DFT results

[r2SCAN+rVV10] orthorhombic boron nitride (BN) (space group Fmm2), V(B)^{0} defect, 24-atom supercell: net spin magnetization integrated over the cell = 3 μB, maximum local spin moment = 0.618 μB
[rVV10] BiI3-type iron(III) chloride, 2D sheet, 1 monolayer (remark: not the ground state): maximum local spin moment = 3.819 μB
[DFT-r2SCAN] vanadium aluminium carbide MAX phase (space group P6_3/mmc), v(V)^{0} defect, 32-atom supercell: average outward breathing displacement of the defect's nearest neighbours = 0.004 Å, greatest distance moved by any host atom = 0.056 Å
[DFT-PBE] rhombohedral Pb2STe(11-20) surface (space group R-3m), film 8.9 angstroms in thickness: conduction band minimum below the vacuum level = 3.53 eV